Calculated properties

We ran r2SCAN on F at the Al Σ3 (112)[11̄0] symmetric tilt GB (fcc) (most stable site, solute coverage of 1 atom per 0.78 nm²) and found that its shortest F-Al distance from the solute is 1.85 Å, its Bader charge of the F solute is -1.02 e and its Voronoi volume of the F solute is 16.4 Å³.

We ran r2SCAN on interstitially dissolved F at the [001] symmetric tilt Σ5 (210) boundary in CsCl-type NiAl (most stable site, solute coverage of 1 atom per 0.73 nm²) and found that its shortest F-Al distance from the solute is 1.90 Å, its shortest F-Ni distance from the solute is 2.55 Å, its Bader charge of the F solute is -1.09 e and its Voronoi volume of the F solute is 10.9 Å³.

When RuAl (CsCl prototype), Σ3 (111)[11̄0] symmetric tilt GB, F interstitial (most stable site, solute coverage of 1 atom per 0.62 nm²) is calculated with r2SCAN, the shortest F-Al distance from the solute is 1.99 Å, the shortest F-Ru distance from the solute is 2.74 Å, the Bader charge of the F solute is -0.97 e and the Voronoi volume of the F solute is 11.3 Å³.